DFT results

formula  symmetry  system  theory  result
TaTi7N8  Fm-3m, #225  XPS N 1s signal, reference: TiN, in space group 225  r²SCAN  binding energy from the Fermi level 397.40 eV; binding energy shift 0.23 eV; initial state part of the shift 0.17 eV; screening part of the shift 0.06 eV
RhSmSr3O6  R-3c, #167  temp. 600 K  r²SCAN  cubic forces at classical thermal displacements percent of harmonic 21; four phonon percent of heat carrying phonons scattering 9; tunnelling percent of conductivity 21